{"compound": "amorphous Ga₂O₃", "system": "Ga atom (neighbours O at 1.87, 1.87, 1.89 and 2.02 Å; nearest metal Ga at 2.77 Å; 1.95 Å from the defect) at an O vacancy holding one H (charge 0; as H on metal; the missing O was bonded to 4 Ga; nearest metals Ga at 1.6 Å, Ga at 2.0 Å, Ga at 2.2 Å, Ga at 2.2 Å and Ga at 3.3 Å)", "method": "HSE06 on r²SCAN geometries", "remark": "not checked against measurements; a learned potential made the glass; it may ionize in a larger cell; this method's Ga and In couplings were 30 to 70% too small in two measured radicals; the isotropic part lacks core polarization; this form is never the stable one in HSE06", "isotropic ⁶⁹Ga hyperfine coupling [MHz]": 900, "principal ⁶⁹Ga hyperfine value (smallest in size) [MHz]": 863, "principal ⁶⁹Ga hyperfine value (middle in size) [MHz]": 865, "principal ⁶⁹Ga hyperfine value (largest in size) [MHz]": 972}
{"compound": "Pd (palladium)", "space_group": "Fm-3m", "system": "H diffusing interstitially, without tunneling correction", "method": "RPBE + harmonic transition-state theory on rescaled r²SCAN geometries and vibrations", "remark": "the same calculation in r2SCAN missed its lab check on activation energies; run without spin, though r2SCAN would give the crystal moments", "log10 of the diffusivity in m²/s (100 °C)": -10.0, "log10 of the diffusivity in m²/s (400 °C)": -8.7, "log10 of the diffusivity in m²/s (800 °C)": -8.2, "activation energy of diffusion (Arrhenius slope at 400 °C) [eV]": 0.19, "log10 of the diffusion prefactor D0 in m²/s (400 °C)": -7.3}
{"compound": "amorphous AlF₃", "system": "ligand transfer F* + HCl → Cl* + HF, which hands Cl to a top Al atom (originally bonded to 5 F), 1.39 nm² supercell", "method": "HSE06-D3(BJ)//r²SCAN+rVV10", "remark": "not checked against measurements; one site of one small amorphous model", "adsorption energy before reaction (negative if bound) [eV]": -0.74, "reaction energy (from the separated reactants to the separated products) [eV]": 0.23, "reaction energy (from the separated reactants to the adsorbed products, before desorption) [eV]": 0.10, "desorption energy of the gaseous product [eV]": 0.13}
{"compound": "c-indium sesquioxide", "system": "K in an interstitial position (Kᵢ), dopant-favourable growth limit, μ_K − μ_K(elemental) = -1.11 eV", "method": "r²SCAN with HSE06 band edges", "remark": "a lower state may be missing; not checked against measurements", "formation energy with Fermi level at valence band top (charge +1) [eV]": 1.14, "formation energy with Fermi level in mid gap [eV]": 2.45}